* regular network O atom close to the interface of amorphous Al2O3 on amorphous InGa3Zn2O8, 0.7 Å into the amorphous Al2O3 from interface 1, total charge +1, reaction: O-H → H on another O, sought towards the channel's middle: HISS + transition-state theory with a kT/h prefactor (remark: one path at one site in one model; the reactants have a lower arrangement; not checked against measurements) log10 of the ZPE-corrected forward rate constant in s⁻¹ at 125 °C 8.7, log10 of the ZPE-corrected forward rate constant in s⁻¹ at 400 °C 10.7
* Si3≡Si• dangling bond near the HfO2/Si(001) interface, 0.6 Å into the Si from interface 1, the upper (001) face of Si against HfO2, total charge +1, reaction: Si-H + H in a bond of the channel → bare Si + H2: HSE06 + transition-state theory with a kT/h prefactor (remark: one path at one site in one model; this method missed its lab check) log10 of the ZPE-corrected forward rate constant in s⁻¹ at 125 °C -17.0, log10 of the ZPE-corrected forward rate constant in s⁻¹ at 400 °C -4.5, log10 of the backward rate constant in s⁻¹, including ZPE correction, at 125 °C -9.2, log10 of the backward rate constant in s⁻¹, including ZPE correction, at 400 °C 0.1